Simulation summary

HfIrSi2 (Pmn21), (100) surface plane, 12.1 Å thick film | PBE | work function 4.46 eV
H2LaNiSn (P63/mmc) | r²SCAN | formation energy -0.63 eV atom⁻¹
As2K2Pd (Cmcm), (100) surface plane, 9.9 Å thick film | HSE06 (remark: doubtful: the run may have ended in a false, metastable or unconverged electronic or spin state) | theoretical band gap 0.00 eV
BaSn (Cmcm), (001) surface plane, 9.5 Å thick film | PBE | work function 2.98 eV
AlCo2Pt (I4/mmm) | EAM (force field) | G_Hill 53.05 GPa | VRH Young's modulus 144.6 GPa | C11 220.6 GPa | C12 147.3 GPa | C13 157.5 GPa | C33 208.8 GPa
ordered Hf0.8Zr0.2Se2 (C2/m) | vdW-DF-C09 | hole effective mass mh* harmonically averaged over directions 0.291 m_e
Ba2O6PbTi (P4mm), neutral titanium interstitial, 30-atom cell, μi = μi(pure element) | r²SCAN | E_form -1.73 eV
corundum-type In2O3 (R-3c), Sn substituting for In, 1 in 16 | r2SCAN+rVV10 | substitution energy E_sub 0.64 eV